First-principles data

Formula  Symmetry  System  Method  Remark  Uniaxial stress, positive in tension [GPa]
tetragonal NiMn3N  P4/mmm, #123  +1% uniaxial strain along [110], other dimensions held  PBEsol  doubtful  4.353
tetragonal Bi6SrBa  P4/mmm, #123  -1% uniaxial strain along [100]  PBE  -  -0.148
CoAgCu2  Pmm2  -0.8% uniaxial strain along [001]  PBEsol  doubtful  -1.237
SnGeSi2O8  Cmm2  -3% uniaxial strain along [100], other dimensions held  PBE  -  -15.80